F-43m InP(110) on Pmc21 ScAlN2(110) [wurtzite (10-10)], fit 2 by r²SCAN+rVV10 with HSE06 band edges -> valence offset (film less substrate) 1.21 eV, conduction offset (film less substrate) -1.62 eV
fcc Al(111) grown on α-ThSiO₄(100) by r²SCAN+rVV10 (remark: this method failed a lab check: work of separation) -> work of separation 1.05 J/m²
tetragonal KInTe₂(110) contacted by hexagonal Zn(10-10) by r²SCAN+rVV10 with HSE06 band edges (remark: this method failed a lab check: a barrier's change between two metals on one substrate) -> electron barrier 0.720 eV, hole barrier 0.889 eV
trigonal SrZn₂As₂(0001) contacted by fcc Cu(111) by r²SCAN+rVV10 with HSE06 band edges (remark: this method failed a lab check: a barrier's change between two metals on one substrate) -> electron barrier 0.303 eV, hole barrier 0.785 eV